formula & system & functional & remark & zinc-67 quadrupolar coupling C_Q [MHz] \\
\hline
amorphous InGaZnO4 & Zn atom (bonded to 4 O; 3.04 Å from the defect) at interstitial H (charge -1; as H on metal; nearest metals Zn at 1.6 Å, Zn at 1.7 Å, Zn at 3.0 Å, Ga at 3.1 Å and Zn at 3.2 Å) & LAK on r²SCAN geometries & such values missed their lab check; a learned potential made the glass; usually not the lowest form at this charge & 32.8 \\